Computed values

## La8 O21 Pb1 Ta3 (#12)
r²SCANh results
mean atomic volume: 14.9 Å^3/atom